[r2SCAN] SrCaAu2Ga2 intermetallic [P-3m1, No. 164], uniaxial strain ε = +1.5% along [1-100]: average lateral strain = -0.466 %
[r2SCAN] Ag2InSnSb2 (silver indium tin antimonide) [R3m, No. 160], uniaxial strain ε = -0.75% along [0001]: average lateral strain = 0.276 %
[r2SCAN] TiSiC2 [P-4m2], -1% uniaxial strain along [110]: average lateral strain = 0.405 %
[r2SCAN] SnGe4SSe4 [R3m, No. 160], uniaxial strain ε = -2% along [0001]: average lateral strain = 0.393 %
[r2SCAN+D3(BJ)] 1T-HfS2 [P-3m1, No. 164], uniaxial strain ε = +3% along [1-100]: average lateral strain = -0.527 %
[r2SCAN] AcZn2VN4 (actinium zinc vanadium nitride) [I-42m, No. 121], uniaxial strain ε = -2% along [001]: average lateral strain = 0.594 %
[r2SCAN] wurtzite BeO [P63mc, No. 186], uniaxial strain ε = +3.6% along [1-100]: average lateral strain = -0.628 %
[HSE06] Pb3CdS2Se2 [R3m], -1.5% uniaxial strain along [11-20]: average lateral strain = 0.558 %
[HSE06] Pb3CdSnS5 (lead cadmium tin sulfide) [R3m, No. 160], uniaxial strain ε = +0.5% along [0001]: average lateral strain = -0.163 %
[r2SCAN+D3(BJ)] Sb4Se3 [R-3m, No. 166], uniaxial strain ε = -1% along [1-100]: average lateral strain = 0.407 %
[r2SCAN] InSnSb (indium tin antimonide) [P63mc, No. 186], uniaxial strain ε = +2.4% along [0001]: average lateral strain = -0.708 %
[r2SCAN] LiNbO3-type ZnTiO3 [R3c], -0.8% uniaxial strain along [1-100]: average lateral strain = 0.275 %